Calculated properties

We ran r²SCAN+rVV10 on trimethylgallium adsorbed on amorphous HfO2 with 6.7×10¹⁴ OH/cm² (1.19 nm² cell) (remark: one patch of a glass that a learned potential made) and found that its shortest distance from the molecule's Ga to the surface's O is 2.06 Å and its net Bader charge of the adsorbed molecule is -0.07 e.